Relaxed structures from a DFT study of Os on Ti's site at the top of the slip by 1/3[-12-10] on (10-10) in Ti (P63/mmc)

They can include metastable forms and reference structures, such as a clean host or a free molecule. Learned potentials proposed many of the starting structures, and made any amorphous part.

A guest at one site (OsTi143), relaxed in r2SCAN with the slip held:
144
Lattice="5.8718 -9.2776 0 5.8718 9.2776 0 0.4404 0 23.0666" pbc="T T T"
Ti 8.836 3.484 0.746
Ti 5.938 -5.809 0.765
Ti 2.939 -1.159 0.759
Ti 5.884 -1.162 0.776
Ti 8.793 -1.155 0.784
Ti 2.882 3.467 0.781
Ti 5.838 3.486 0.75
Ti 5.865 8.126 0.754
Ti 4.411 -3.49 1.627
Ti 4.404 1.16 1.63
Ti 7.338 1.188 1.624
Ti 10.279 1.169 1.626
Ti 4.397 5.795 1.634
Ti 7.338 5.791 1.626
Ti 7.338 -3.463 1.691
Ti 1.469 1.127 1.691
Ti 4.415 -5.8 3.3
Ti 7.337 -5.795 3.315
Ti 1.467 -1.174 3.325
Ti 4.398 -1.164 3.305
Ti 10.283 -1.158 3.305
Ti 7.338 -1.144 3.318
Ti 4.394 3.475 3.301
Ti 7.341 3.481 3.305
Ti 5.871 -8.116 4.216
Ti 2.941 -3.486 4.197
Ti 5.872 -3.476 4.212
Ti 8.808 -3.475 4.211
Ti 2.937 1.16 4.214
Ti 5.868 1.161 4.198
Ti 8.812 1.162 4.195
Ti 5.866 5.792 4.199
Ti 5.871 -5.797 5.845
Ti 2.94 -1.165 5.841
Ti 5.87 -1.157 5.843
Ti 8.81 -1.154 5.841
Ti 2.936 3.48 5.843
Ti 5.869 3.478 5.835
Ti 8.811 3.478 5.835
Ti 5.869 8.113 5.842
Ti 4.404 -3.48 6.777
Ti 7.341 -3.478 6.778
Ti 1.469 1.159 6.779
Ti 4.403 1.16 6.776
Ti 7.339 1.162 6.77
Ti 10.277 1.161 6.776
Ti 4.403 5.799 6.778
Ti 7.339 5.797 6.77
Ti 4.401 -5.8 8.346
Ti 1.469 -1.162 8.342
Ti 4.404 -1.16 8.346
Ti 7.341 -1.159 8.344
Ti 10.277 -1.159 8.344
Ti 4.406 3.478 8.34
Ti 7.338 3.478 8.339
Ti 7.341 -5.798 8.35
Ti 5.871 -8.115 9.39
Ti 2.933 -3.479 9.383
Ti 5.871 -3.48 9.389
Ti 8.812 -3.48 9.397
Ti 2.938 1.162 9.394
Ti 5.873 1.158 9.388
Ti 8.805 1.159 9.385
Ti 5.873 5.8 9.387
Ti 4.849 -5.799 11.016
Ti 7.783 -5.799 11.025
Ti 1.907 -1.162 11.01
Ti 4.845 -1.16 11.015
Ti 7.779 -1.158 11.012
Ti 10.715 -1.16 11.013
Ti 4.839 3.479 11.007
Ti 7.779 3.479 11.011
Ti 6.314 -8.115 12.058
Ti 3.378 -3.479 12.051
Ti 6.315 -3.48 12.057
Ti 9.247 -3.479 12.063
Ti 3.376 1.16 12.061
Ti 6.309 1.159 12.055
Ti 9.25 1.16 12.052
Ti 6.307 5.798 12.054
Ti 6.308 -5.796 13.636
Ti 3.372 -1.158 13.626
Ti 6.315 -1.164 13.627
Ti 9.245 -1.161 13.628
Ti 3.382 3.48 13.633
Ti 6.307 3.477 13.626
Ti 9.252 3.478 13.627
Ti 6.315 8.121 13.623
Ti 7.78 1.161 14.55
Ti 7.778 5.794 14.545
Ti 4.84 -3.473 14.56
Ti 7.781 -3.492 14.565
Ti 1.908 1.174 14.564
Ti 4.844 1.152 14.559
Ti 10.718 1.156 14.558
Ti 4.847 5.806 14.561
Ti 4.848 -5.799 16.197
Ti 7.782 -5.8 16.241
Ti 1.907 -1.164 16.169
Ti 4.847 -1.159 16.218
Ti 7.779 -1.161 16.182
Ti 10.716 -1.156 16.215
Ti 4.838 3.479 16.193
Ti 7.78 3.481 16.194
Ti 6.329 -8.113 17.09
Ti 3.372 -3.474 17.08
Ti 6.316 -3.493 17.082
Ti 9.244 -3.49 17.085
Ti 3.364 1.16 17.085
Ti 6.314 1.165 17.077
Ti 9.247 1.163 17.076
Ti 6.312 5.803 17.082
Ti 6.333 -1.18 18.743
Ti 9.233 -1.179 18.748
Ti 6.265 -5.807 18.793
Ti 3.342 -1.132 18.755
Ti 3.425 3.462 18.776
Ti 6.309 3.485 18.759
Ti 9.248 3.486 18.757
Ti 6.342 8.142 18.754
Ti 4.806 -3.466 19.597
Ti 4.894 1.104 19.598
Ti 10.676 1.111 19.598
Ti 7.782 1.166 19.599
Ti 4.873 5.801 19.605
Ti 7.778 5.81 19.611
Ti 7.779 -3.522 19.659
Ti 1.909 1.273 19.704
Ti 4.878 -5.844 21.24
Ti 4.793 3.427 21.243
Os 7.829 -5.588 21.294
Ti 4.829 -1.192 21.328
Ti 7.771 -1.187 21.284
Ti 10.722 -1.192 21.325
Ti 1.902 -1.145 21.296
Ti 7.772 3.441 21.295
Ti 6.367 -8.062 22.129
Ti 3.378 -3.508 22.146
Ti 6.345 -3.499 22.134
Ti 3.325 1.196 22.144
Ti 6.306 5.772 22.148
Ti 9.213 -3.49 22.156
Ti 6.296 1.156 22.164
Ti 9.265 1.157 22.159

A guest at one site (OsTi143, net moment 0.1 μB), relaxed in r2SCAN with the slip held:
144
Lattice="5.8718 -9.2776 0 5.8718 9.2776 0 0.4404 0 23.0666" pbc="T T T"
Os 3.264 3.479 0.536
Ti 5.923 -5.799 0.699
Ti 8.74 -1.184 0.77
Ti 2.868 -1.135 0.77
Ti 5.798 -1.133 0.783
Ti 5.822 3.479 0.765
Ti 8.764 3.479 0.766
Ti 5.798 8.091 0.783
Ti 4.434 -3.5 1.612
Ti 7.377 -3.487 1.583
Ti 1.506 1.168 1.583
Ti 7.339 1.164 1.646
Ti 10.306 1.181 1.612
Ti 7.339 5.794 1.646
Ti 4.336 1.19 1.664
Ti 4.336 5.768 1.664
Ti 7.471 -5.799 3.184
Ti 4.419 -5.799 3.274
Ti 4.378 -1.178 3.303
Ti 7.315 -1.171 3.3
Ti 1.443 -1.148 3.3
Ti 10.25 -1.141 3.303
Ti 7.312 3.479 3.315
Ti 4.384 3.479 3.372
Ti 5.889 -8.084 4.167
Ti 2.934 -3.492 4.179
Ti 5.889 -3.513 4.167
Ti 8.798 -3.449 4.241
Ti 2.926 1.13 4.241
Ti 5.866 1.147 4.191
Ti 8.805 1.172 4.179
Ti 5.866 5.811 4.191
Ti 5.908 -5.799 5.807
Ti 2.931 -1.176 5.841
Ti 5.865 -1.17 5.819
Ti 8.803 -1.143 5.841
Ti 2.909 3.479 5.819
Ti 5.871 3.479 5.833
Ti 8.824 3.479 5.82
Ti 5.865 8.129 5.819
Ti 4.411 -3.488 6.747
Ti 10.283 1.168 6.747
Ti 7.337 -3.468 6.784
Ti 1.465 1.149 6.784
Ti 4.401 1.162 6.768
Ti 7.339 1.164 6.752
Ti 4.401 5.797 6.768
Ti 7.339 5.794 6.752
Ti 4.415 -5.799 8.32
Ti 7.34 -5.799 8.322
Ti 1.463 -1.169 8.336
Ti 4.405 -1.169 8.324
Ti 7.335 -1.151 8.336
Ti 10.277 -1.151 8.324
Ti 4.396 3.479 8.328
Ti 7.344 3.479 8.327
Ti 5.872 -8.12 9.379
Ti 2.936 -3.485 9.368
Ti 5.872 -3.477 9.379
Ti 8.81 -3.474 9.378
Ti 2.939 1.155 9.378
Ti 5.869 1.166 9.364
Ti 8.808 1.165 9.368
Ti 5.869 5.792 9.364
Ti 4.844 -5.799 10.992
Ti 7.78 -5.799 10.997
Ti 1.91 -1.164 11.002
Ti 4.842 -1.158 10.991
Ti 7.782 -1.155 11.002
Ti 10.714 -1.161 10.991
Ti 4.843 3.479 10.994
Ti 7.781 3.479 10.998
Ti 6.311 -8.119 12.042
Ti 3.38 -3.481 12.038
Ti 6.311 -3.478 12.042
Ti 9.246 -3.48 12.041
Ti 3.374 1.161 12.041
Ti 6.311 1.16 12.034
Ti 9.252 1.161 12.038
Ti 6.311 5.799 12.034
Ti 6.312 -5.799 13.607
Ti 3.378 -1.161 13.606
Ti 6.31 -1.158 13.609
Ti 9.249 -1.158 13.606
Ti 3.375 3.479 13.612
Ti 6.311 3.479 13.605
Ti 9.25 3.479 13.61
Ti 6.31 8.117 13.609
Ti 4.845 -3.48 14.542
Ti 7.78 -3.479 14.539
Ti 1.908 1.16 14.539
Ti 4.843 1.16 14.538
Ti 7.78 1.159 14.535
Ti 10.717 1.16 14.542
Ti 4.843 5.798 14.538
Ti 7.78 5.799 14.535
Ti 4.847 -5.799 16.183
Ti 7.775 -5.799 16.179
Ti 1.911 -1.158 16.176
Ti 4.841 -1.157 16.177
Ti 7.782 -1.162 16.176
Ti 10.713 -1.162 16.177
Ti 4.847 3.479 16.178
Ti 7.779 3.479 16.175
Ti 6.311 -8.12 17.071
Ti 3.376 -3.481 17.064
Ti 6.311 -3.477 17.071
Ti 9.246 -3.486 17.069
Ti 3.374 1.167 17.069
Ti 6.315 1.154 17.064
Ti 9.248 1.162 17.064
Ti 6.315 5.805 17.064
Ti 6.322 -5.799 18.747
Ti 3.375 -1.166 18.729
Ti 9.247 -1.153 18.729
Ti 6.308 3.479 18.725
Ti 9.25 3.479 18.743
Ti 6.312 -1.165 18.75
Ti 3.371 3.479 18.759
Ti 6.312 8.123 18.75
Ti 4.842 -3.484 19.612
Ti 7.795 -3.477 19.61
Ti 1.923 1.158 19.61
Ti 4.84 1.157 19.597
Ti 7.773 1.163 19.612
Ti 10.714 1.164 19.612
Ti 4.84 5.801 19.597
Ti 7.773 5.795 19.612
Ti 4.856 -5.799 21.318
Ti 7.741 -5.799 21.313
Ti 1.914 -1.161 21.292
Ti 7.786 -1.159 21.292
Ti 10.699 -1.187 21.284
Ti 4.827 -1.132 21.284
Ti 4.882 3.479 21.258
Ti 7.795 3.479 21.299
Ti 6.292 -8.166 22.126
Ti 3.384 -3.475 22.144
Ti 6.292 -3.431 22.126
Ti 9.256 1.156 22.144
Ti 9.241 -3.521 22.193
Ti 3.37 1.202 22.193
Ti 6.331 1.175 22.153
Ti 6.331 5.784 22.153

A guest at one site (OsTi143, net moment 0.2 μB), relaxed in r2SCAN with the slip held:
144
Lattice="5.8718 -9.2776 0 5.8718 9.2776 0 0.4404 0 23.0666" pbc="T T T"
Ti 5.869 -5.791 0.77
Ti 2.936 -1.156 0.78
Ti 5.87 -1.159 0.79
Ti 8.812 -1.156 0.793
Ti 2.936 3.475 0.78
Ti 5.87 3.478 0.79
Ti 8.812 3.476 0.793
Ti 5.869 8.111 0.77
Ti 7.335 -3.469 1.645
Ti 7.335 5.789 1.645
Ti 4.397 -3.488 1.666
Ti 1.452 1.16 1.653
Ti 4.41 1.16 1.651
Ti 7.352 1.16 1.659
Ti 10.297 1.16 1.666
Ti 4.397 5.807 1.666
Ti 4.414 -5.823 3.347
Ti 7.329 -5.773 3.29
Ti 1.457 -1.185 3.29
Ti 4.403 -1.169 3.327
Ti 7.341 -1.149 3.336
Ti 10.286 -1.135 3.347
Ti 4.403 3.489 3.327
Ti 7.341 3.469 3.336
Ti 2.916 1.16 4.145
Ti 2.912 -3.481 4.219
Ti 5.849 -3.499 4.223
Ti 8.784 -3.477 4.219
Ti 5.854 1.16 4.207
Ti 8.833 1.16 4.242
Ti 5.849 5.818 4.223
Ti 5.978 -8.118 4.277
Ti 5.876 -1.17 5.836
Ti 2.875 -1.095 5.846
Ti 2.875 3.414 5.846
Ti 5.876 3.489 5.836
Ti 5.908 -5.846 5.908
Ti 8.829 -1.151 5.862
Ti 8.829 3.471 5.862
Ti 5.908 8.165 5.908
Ti 7.255 -3.525 6.774
Ti 4.318 -3.45 6.754
Ti 4.398 1.16 6.799
Ti 7.288 1.16 6.771
Ti 10.276 1.16 6.84
Ti 4.318 5.769 6.754
Ti 7.255 5.845 6.774
Os 1.869 1.16 7.009
Ti 7.357 -1.168 8.325
Ti 4.422 -1.13 8.344
Ti 4.422 3.45 8.344
Ti 7.357 3.488 8.325
Ti 7.327 -5.853 8.35
Ti 4.382 -5.741 8.364
Ti 10.254 -1.217 8.364
Ti 1.455 -1.105 8.35
Ti 5.796 -8.118 9.314
Ti 5.876 -3.454 9.384
Ti 8.804 -3.519 9.384
Ti 2.932 -3.439 9.384
Ti 5.911 1.16 9.426
Ti 8.823 1.16 9.357
Ti 5.876 5.774 9.384
Ti 2.957 1.16 9.452
Ti 4.849 -5.81 11.01
Ti 7.802 -5.798 11.048
Ti 1.93 -1.161 11.048
Ti 4.84 -1.17 11.002
Ti 7.758 -1.165 10.977
Ti 10.721 -1.148 11.01
Ti 4.84 3.489 11.002
Ti 7.758 3.484 10.977
Ti 6.342 -8.118 11.989
Ti 9.229 1.16 12.04
Ti 3.37 -3.486 12.052
Ti 6.304 -3.478 12.056
Ti 9.242 -3.472 12.052
Ti 3.403 1.16 12.104
Ti 6.305 1.16 12.087
Ti 6.304 5.798 12.056
Ti 6.313 -5.811 13.617
Ti 3.388 -1.165 13.639
Ti 6.311 -1.164 13.623
Ti 9.236 -1.159 13.615
Ti 3.388 3.485 13.639
Ti 6.311 3.484 13.623
Ti 9.236 3.479 13.615
Ti 6.313 8.13 13.617
Ti 1.913 1.16 14.55
Ti 10.714 1.16 14.523
Ti 4.845 -3.487 14.554
Ti 7.775 -3.485 14.552
Ti 4.849 1.16 14.58
Ti 7.781 1.16 14.56
Ti 4.845 5.806 14.554
Ti 7.775 5.805 14.552
Ti 4.843 -5.806 16.184
Ti 7.781 -5.799 16.192
Ti 1.909 -1.159 16.192
Ti 4.848 -1.165 16.2
Ti 7.778 -1.162 16.19
Ti 10.715 -1.152 16.184
Ti 4.848 3.485 16.2
Ti 7.778 3.481 16.19
Ti 6.313 -8.118 17.072
Ti 3.376 -3.481 17.079
Ti 6.311 -3.482 17.082
Ti 9.248 -3.478 17.079
Ti 3.376 1.16 17.084
Ti 6.315 1.16 17.092
Ti 9.248 1.16 17.08
Ti 6.311 5.802 17.082
Ti 6.31 -5.801 18.751
Ti 3.376 -1.16 18.754
Ti 6.315 -1.162 18.758
Ti 9.248 -1.16 18.752
Ti 3.376 3.48 18.754
Ti 6.315 3.482 18.758
Ti 9.248 3.479 18.752
Ti 6.31 8.12 18.751
Ti 4.843 -3.478 19.625
Ti 7.781 -3.479 19.624
Ti 1.908 1.16 19.625
Ti 4.847 1.16 19.625
Ti 7.783 1.16 19.629
Ti 10.715 1.16 19.622
Ti 4.843 5.798 19.625
Ti 7.781 5.798 19.624
Ti 4.846 -5.799 21.303
Ti 7.779 -5.795 21.306
Ti 1.908 -1.163 21.306
Ti 4.842 -1.158 21.308
Ti 7.782 -1.159 21.311
Ti 10.717 -1.159 21.303
Ti 4.842 3.477 21.308
Ti 7.782 3.478 21.311
Ti 6.314 -8.118 22.171
Ti 3.378 -3.483 22.173
Ti 6.307 -3.474 22.166
Ti 9.25 -3.475 22.173
Ti 3.373 1.16 22.167
Ti 6.313 1.16 22.174
Ti 9.255 1.16 22.176
Ti 6.307 5.793 22.166

A guest at one site (OsTi143, net moment 0.6 μB), relaxed in r2SCAN with the slip held:
144
Lattice="5.8718 -9.2776 0 5.8718 9.2776 0 0.4404 0 23.0666" pbc="T T T"
Ti 5.871 -5.799 0.789
Ti 2.933 -1.158 0.782
Ti 5.871 -1.162 0.783
Ti 8.805 -1.162 0.782
Ti 2.937 3.479 0.781
Ti 5.875 3.479 0.781
Ti 8.812 3.479 0.781
Ti 5.871 8.12 0.783
Ti 4.401 -3.479 1.657
Ti 7.339 -3.484 1.658
Ti 1.468 1.164 1.658
Ti 4.404 1.155 1.651
Ti 7.343 1.158 1.653
Ti 10.273 1.16 1.657
Ti 4.404 5.803 1.651
Ti 7.343 5.801 1.653
Ti 4.412 -5.799 3.336
Ti 7.346 -5.799 3.348
Ti 1.46 -1.158 3.327
Ti 4.395 -1.169 3.333
Ti 7.332 -1.161 3.327
Ti 10.267 -1.151 3.333
Ti 4.409 3.479 3.31
Ti 7.353 3.479 3.323
Ti 5.879 -8.112 4.22
Ti 2.927 -3.476 4.227
Ti 5.879 -3.485 4.22
Ti 8.816 -3.48 4.214
Ti 2.944 1.16 4.214
Ti 5.866 1.161 4.209
Ti 8.798 1.157 4.227
Ti 5.866 5.797 4.209
Ti 5.913 3.479 5.842
Ti 5.854 -5.799 5.896
Ti 8.775 -1.198 5.874
Ti 2.904 -1.122 5.874
Ti 5.85 -1.142 5.85
Ti 2.991 3.479 5.854
Ti 8.837 3.479 5.88
Ti 5.85 8.101 5.85
Ti 7.3 -3.517 6.806
Ti 4.399 -3.436 6.765
Ti 7.351 1.147 6.783
Ti 10.271 1.117 6.765
Ti 1.428 1.198 6.806
Ti 4.437 1.179 6.821
Ti 4.437 5.779 6.821
Ti 7.351 5.812 6.783
Os 7.858 -5.799 8.18
Ti 4.457 -5.799 8.325
Ti 7.182 -1.2 8.347
Ti 1.31 -1.12 8.347
Ti 7.317 3.479 8.322
Ti 4.269 -1.162 8.394
Ti 10.141 -1.157 8.394
Ti 4.446 3.479 8.399
Ti 8.778 -3.495 9.314
Ti 2.906 1.175 9.314
Ti 5.89 -8.005 9.365
Ti 5.89 -3.592 9.365
Ti 2.939 -3.526 9.355
Ti 5.881 1.15 9.444
Ti 8.811 1.207 9.355
Ti 5.881 5.808 9.444
Ti 7.679 -5.799 10.802
Ti 1.933 -1.155 10.977
Ti 4.884 -1.168 11.037
Ti 7.805 -1.164 10.977
Ti 10.756 -1.152 11.037
Ti 7.751 3.479 10.982
Ti 4.785 -5.799 11.06
Ti 4.903 3.479 11.101
Ti 6.322 -8.106 12.032
Ti 3.363 -3.471 12.029
Ti 6.322 -3.491 12.032
Ti 9.234 -3.499 11.99
Ti 3.362 1.18 11.99
Ti 9.235 1.151 12.029
Ti 6.33 1.152 12.082
Ti 6.33 5.806 12.082
Ti 6.331 -5.799 13.607
Ti 3.376 -1.151 13.603
Ti 6.322 -1.169 13.625
Ti 9.247 -1.168 13.603
Ti 3.349 3.479 13.592
Ti 6.325 3.479 13.646
Ti 9.224 3.479 13.619
Ti 6.322 8.127 13.625
Ti 4.844 -3.487 14.524
Ti 7.787 -3.48 14.535
Ti 1.915 1.16 14.535
Ti 4.837 1.164 14.527
Ti 10.715 1.167 14.524
Ti 4.837 5.794 14.527
Ti 7.781 1.152 14.558
Ti 7.781 5.806 14.558
Ti 4.845 -5.799 16.178
Ti 7.782 -5.799 16.176
Ti 1.913 -1.154 16.189
Ti 4.842 -1.16 16.171
Ti 7.784 -1.165 16.189
Ti 10.714 -1.159 16.171
Ti 4.834 3.479 16.179
Ti 7.783 3.479 16.195
Ti 6.311 -8.118 17.066
Ti 3.38 -3.478 17.074
Ti 6.311 -3.479 17.066
Ti 9.25 -3.479 17.073
Ti 3.378 1.16 17.073
Ti 6.308 1.16 17.067
Ti 9.252 1.159 17.074
Ti 6.308 5.798 17.067
Ti 6.313 -5.799 18.743
Ti 3.379 -1.159 18.747
Ti 6.31 -1.16 18.743
Ti 9.251 -1.161 18.747
Ti 3.374 3.479 18.746
Ti 6.309 3.479 18.746
Ti 9.251 3.479 18.748
Ti 6.31 8.118 18.743
Ti 4.846 -3.479 19.619
Ti 7.779 -3.478 19.616
Ti 1.907 1.159 19.616
Ti 4.844 1.16 19.619
Ti 7.78 1.16 19.615
Ti 10.717 1.16 19.619
Ti 4.844 5.798 19.619
Ti 7.78 5.798 19.615
Ti 4.845 -5.799 21.301
Ti 7.78 -5.799 21.301
Ti 1.907 -1.16 21.3
Ti 4.845 -1.16 21.302
Ti 7.779 -1.16 21.3
Ti 10.716 -1.159 21.302
Ti 4.844 3.479 21.303
Ti 7.78 3.479 21.3
Ti 6.313 -8.116 22.169
Ti 3.376 -3.479 22.166
Ti 6.313 -3.481 22.169
Ti 9.247 -3.479 22.165
Ti 3.375 1.159 22.165
Ti 6.312 1.159 22.165
Ti 9.248 1.159 22.166
Ti 6.312 5.799 22.165

A guest at one site (OsTi143, net moment 2.2 μB), relaxed in r2SCAN with the slip held:
144
Lattice="5.8718 -9.2776 0 5.8718 9.2776 0 0.4404 0 23.0666" pbc="T T T"
Ti 5.873 -5.797 0.764
Ti 2.935 -1.164 0.766
Ti 5.87 -1.155 0.775
Ti 8.809 -1.157 0.778
Ti 2.935 3.483 0.766
Ti 5.87 3.475 0.775
Ti 8.809 3.476 0.778
Ti 5.873 8.116 0.764
Ti 4.407 -3.483 1.646
Ti 7.337 -3.464 1.639
Ti 1.468 1.16 1.64
Ti 4.399 1.16 1.639
Ti 10.281 1.16 1.648
Ti 4.407 5.802 1.646
Ti 7.337 5.784 1.639
Ti 7.341 1.16 1.658
Ti 4.409 -5.807 3.319
Ti 7.336 -5.785 3.286
Ti 1.465 -1.174 3.286
Ti 4.403 -1.154 3.307
Ti 7.339 -1.151 3.338
Ti 10.281 -1.151 3.319
Ti 4.403 3.473 3.307
Ti 7.339 3.47 3.338
Ti 5.902 -8.118 4.216
Ti 2.941 -3.502 4.196
Ti 5.866 -3.468 4.214
Ti 8.813 -3.456 4.196
Ti 2.91 1.16 4.197
Ti 5.857 1.16 4.217
Ti 8.82 1.16 4.233
Ti 5.866 5.788 4.214
Ti 5.89 -5.812 5.834
Ti 2.92 -1.181 5.79
Ti 2.92 3.5 5.79
Ti 5.89 8.131 5.834
Ti 5.856 -1.151 5.873
Ti 8.822 -1.147 5.877
Ti 5.856 3.47 5.873
Ti 8.822 3.467 5.877
Ti 4.404 -3.461 6.795
Ti 7.337 -3.435 6.764
Ti 4.348 1.16 6.753
Ti 7.309 1.16 6.781
Ti 10.293 1.16 6.809
Ti 4.404 5.78 6.795
Ti 7.337 5.755 6.764
Ti 1.543 1.16 6.893
Ti 4.481 -5.809 8.331
Ti 7.396 -5.72 8.263
Ti 1.524 -1.238 8.263
Ti 10.353 -1.149 8.331
Ti 4.283 -1.111 8.376
Ti 7.327 -1.096 8.385
Ti 4.283 3.431 8.376
Ti 7.327 3.415 8.385
Ti 2.972 -3.513 9.368
Ti 5.925 -3.43 9.385
Ti 8.843 -3.445 9.368
Ti 8.896 1.16 9.439
Ti 5.925 5.749 9.385
Ti 5.952 -8.118 9.459
Os 2.823 1.16 9.493
Ti 5.641 1.16 9.458
Ti 7.762 -5.885 10.861
Ti 1.891 -1.073 10.861
Ti 4.812 -5.796 10.975
Ti 7.778 -1.192 11.041
Ti 10.684 -1.162 10.975
Ti 7.778 3.512 11.041
Ti 4.896 -1.166 11.057
Ti 4.896 3.485 11.057
Ti 3.459 1.16 11.884
Ti 3.318 -3.451 12.049
Ti 9.19 -3.507 12.049
Ti 6.333 -8.118 12.059
Ti 6.278 -3.504 12.052
Ti 6.374 1.16 12.05
Ti 9.269 1.16 12.087
Ti 6.278 5.823 12.052
Ti 6.315 -5.792 13.599
Ti 6.324 -1.16 13.627
Ti 9.258 -1.173 13.614
Ti 3.353 -1.131 13.587
Ti 3.353 3.451 13.587
Ti 6.324 3.479 13.627
Ti 9.258 3.492 13.614
Ti 6.315 8.111 13.599
Ti 4.824 -3.464 14.533
Ti 7.773 -3.481 14.545
Ti 1.912 1.16 14.525
Ti 4.862 1.16 14.526
Ti 10.73 1.16 14.547
Ti 4.824 5.784 14.533
Ti 7.773 5.8 14.545
Ti 7.799 1.16 14.56
Ti 4.845 -5.795 16.173
Ti 7.782 -5.806 16.172
Ti 1.91 -1.152 16.172
Ti 4.84 -1.156 16.175
Ti 7.782 -1.164 16.188
Ti 10.717 -1.163 16.173
Ti 4.84 3.476 16.175
Ti 7.782 3.484 16.188
Ti 6.318 -8.118 17.073
Ti 3.372 -3.478 17.072
Ti 6.306 -3.479 17.064
Ti 9.244 -3.48 17.072
Ti 3.384 1.16 17.061
Ti 6.314 1.16 17.065
Ti 9.253 1.16 17.075
Ti 6.306 5.799 17.064
Ti 6.312 -5.796 18.739
Ti 3.374 -1.157 18.738
Ti 6.311 -1.159 18.74
Ti 9.252 -1.161 18.744
Ti 3.374 3.476 18.738
Ti 6.311 3.478 18.74
Ti 9.252 3.48 18.744
Ti 6.312 8.115 18.739
Ti 4.843 -3.476 19.612
Ti 7.779 -3.476 19.61
Ti 1.909 1.16 19.609
Ti 4.845 1.16 19.61
Ti 7.781 1.16 19.614
Ti 10.719 1.16 19.614
Ti 4.843 5.796 19.612
Ti 7.779 5.795 19.61
Ti 4.844 -5.798 21.293
Ti 7.78 -5.797 21.289
Ti 1.908 -1.161 21.289
Ti 4.844 -1.157 21.292
Ti 7.78 -1.16 21.296
Ti 10.716 -1.16 21.293
Ti 4.844 3.477 21.292
Ti 7.78 3.479 21.296
Ti 6.313 -8.118 22.156
Ti 3.377 -3.483 22.157
Ti 6.31 -3.476 22.157
Ti 9.249 -3.476 22.157
Ti 3.375 1.16 22.156
Ti 6.315 1.16 22.159
Ti 9.248 1.16 22.162
Ti 6.31 5.795 22.157
